Ag<sub>3</sub>CuSb<sub>4</sub> (Cm, No. 8)
functional: r2SCAN meta-GGA
remark: doubtful: it includes the strain energy of another functional's geometry
mixing energy relative to AgSb and CuSb in the Cmcm structure: 13.63 meV/atom